compound; system; method; result
t-phase (P42/nmc) ZrO₂ with Mg dopants on 3.12% of cation sites and both compensating (1.56%) and uncompensated (3.12%) vacancies on the O sublattice; stress-free, Zr₃₁MgO₆₁ SQS supercell, one configuration; r²SCAN+rVV10; "effective coordination number of Mg 5.1; average length of bonds to Mg 2.100 angstrom; effective coordination number of Zr 6.5; average length of bonds to Zr 2.153 angstrom; effective coordination number of O 3.4; average length of bonds to O 2.152 angstrom"
Mg-substituted polar orthorhombic Hf₀.₅Zr₀.₅O₂ with Mg on 6.25% of cation sites and 3.12% of the O sites vacant to compensate it; epitaxially strained to the (111) plane of the polar phase at 0% biaxial strain, in its own lowest-energy orientation, single Hf₁₅Zr₁₅Mg₂O₆₂ SQS; r²SCAN+rVV10; "effective coordination number of Mg 5.1; average length of bonds to Mg 2.077 angstrom; effective coordination number of Hf 6.6; average length of bonds to Hf 2.123 angstrom; effective coordination number of Zr 6.6; average length of bonds to Zr 2.141 angstrom"